DFT results

Cu<sub>4</sub>NaS<sub>4</sub> (space group P-3m1), neutral copper monovacancy (VCu) (4-fold site), 36-atom cell by r²SCAN -> average outward movement of the atoms coordinating the defect site 0.039 Å, largest displacement of a host atom 0.065 Å
SnAlO<sub>3</sub>(10-11) surface (space group P-31m), 10.8 Å film by HSE -> surface formation energy 1.53 J m⁻²
ZnGaInO<sub>4</sub>(11-20) surface (space group R3m), 6.6 Å film by r²SCAN -> calculated direct band gap 2.177 eV [expt.: bulk ZnGaInO4 (R-3m): band gap = 3.5 eV (single crystal)]
VHf<sub>4</sub>N<sub>4</sub> (space group I4/m) by PBEsol+DMFT -> calculated band gap 0.00 eV
Fe<sub>4</sub>NbHf<sub>5</sub> (space group P4/mmm) by GGA-PBEsol -> stiffness matrix element C33 266.9 GPa, stiffness matrix element C44 70.07 GPa, Hill-averaged Poisson ratio 0.312, longitudinal wave speed c<sub>L</sub> in a polycrystal 4.652 km/s, transverse elastic wave velocity in the polycrystal 2.433 km/s, Debye temperature from elastic constants 323.1 K
NpO<sub>2</sub>F<sub>2</sub> (space group R-3m) by mBEEF -> largest local magnetic moment (spin contribution) 1.082 μB
AlFeCu<sub>2</sub>O<sub>4</sub>(11-20) surface (space group P-3m1), 7.0 Å film by HSE -> EA 3.81 eV
Fe3Ge (space group Pm-3m), (111) surface, 4.2 Å film by GGA-PBEsol (remark: doubtful) -> spin polarization near E<sub>F</sub> -50.79 %
AuSn (space group Pnma), (100) surface, 13.0 Å film by GGA-PBEsol (remark: doubtful) -> DOS near E<sub>F</sub> (about ±0.2 eV) 0.355 states/eV per atom
Al<sub>3</sub>ZnTi<sub>2</sub>(1 0 0) surface (space group Cmmm), 5.8 Å film by HSE12s -> DOS near E<sub>F</sub> (about ±0.2 eV) 0.451 states/eV per atom
GaIn<sub>7</sub>P<sub>7</sub>Sb (space group Cm), neutral indium self-interstitial (In<sub>i</sub>), 32-atom cell by r²SCAN -> largest displacement of a host atom 1.474 Å
SnNi<sub>6</sub>Te<sub>2</sub> (space group I4mm) by PBEsol+DMFT -> maximum long-time d-shell magnetic moment in the paramagnetic phase 0.110 μB, highest instantaneous on-site magnetic moment of the d electrons 0.986 μB, ratio of the quasiparticle effective mass to the band mass 1.452
MoW<sub>4</sub>Ta<sub>5</sub>(1 1 0) surface (space group P4/mmm), 9.1 Å film by BEEF-vdW -> vacuum work function 4.92 eV
Mo<sub>2</sub>Nb<sub>2</sub>TaSi<sub>10</sub> (space group Fmmm), neutral tantalum-on-niobium antisite defect (TaNb), 45-atom cell by vdW-DF3-opt1 -> DOS near E<sub>F</sub> (about ±0.4 eV) 0.283 states/eV per atom
WTa<sub>2</sub>B<sub>2</sub>(1 0 0) surface (space group P4/mbm), 15.2 Å film by r²SCAN+SOC -> vacuum work function 4.29 eV
NbNi2Sn (space group Fm-3m), (110) surface, 13.0 Å film by HSE -> DOS near E<sub>F</sub> (about ±0.2 eV) 0.401 states/eV per atom